DFT results

Task: estimate the PET-OMat-S (machine-learned potential) result for monoclinic Li4ScNbN4 (space group P2/m).
Answer: E_form -1.03 eV per atom